DFT results

Formula; Symmetry; Method; Cell volume per atom [Å3/atom]
Y3MgIn2; Cmmm; r2SCAN; 26.7
BaAlBO4; Cm; r2SCAN; 13.6
PbAs2O6; No. 162; r2SCAN; 12.8
MnSc4Se7; Cm; r2SCAN; 22.0
fresnoite-type Rb2V3O8; -; r2SCAN; 17.1
Y3MoO6; No. 206; HSE06; 14.1
Th3SnC; Cmcm; r2SCAN; 26.3
Na2LiAu4; No. 166; r2SCAN; 20.1
Sr2MgP2; Cmc21; HSEsol; 26.2
ordered Cd0.5Zn0.5Te; No. 122; HSEsol; 30.8
K2GeSe3; No. 2; r2SCAN+rVV10; 30.7
Bi2OS2; No. 129; rev-vdW-DF2; 22.0
K2PdF5; No. 123; r2SCAN; 17.7
CuCdGaS3; No. 8; r2SCAN+rVV10; 20.4
Re2C; No. 194; r2SCAN; 11.5
InAsO3; No. 160; r2SCAN; 15.6